First-principles data

* SrZnAsF (P4/nmm): DFT (LDA) volume per atom 17.9 Å^3/atom
* Ni3AgN (Pm-3m), biaxial ε_∥ = +3%, (001) plane: hybrid DFT (HSE06) near-Fermi-level density of states (DOS, window half-width ≈ 0.2 eV) 0.128 states/eV per atom, electron spin polarization in an energy window around E_F -16.38 %, largest atomic spin magnetic moment 0.938 Bohr magnetons
* ordered Ti3Te0.5Se1.5 (Amm2): r2SCAN+D3(BJ) formation energy -0.96 eV per atom
* SrCO3 (strontium carbonate) (P2_1/m): DFT (r2SCAN) crystal density 3.683 g/cm3, mean nearest-neighbour distance 1.532 angstrom, lattice parameter a 4.298 angstrom, b lattice parameter 5.081 angstrom, length of lattice vector c 6.418 angstrom, conventional unit cell angle β 108.2 °; vs experiment: SrCO3 (strontianite, Pnma): density = 3.78 g/cm³ (given as specific gravity)
* GaAl3N2Bi2 (Cmm2): hybrid DFT (HSE06) (remark: without LO-TO splitting) highest-frequency Γ mode without LO–TO splitting 755 cm^-1
* SrCuPtGe2 (I-4m2): optPBE-vdW formation energy -0.57 eV per atom
* W2Ru3Al3 (Amm2): DFT-PBEsol (remark: doubtful) intrinsic resistivity at 300 K 111.4 μΩ-cm
* ZrMoV4 (F-43m): PET-OMat-S (machine-learned potential) frequency of the lowest Γ-point optical mode (negative values denote imaginary frequencies) 169.1 cm^-1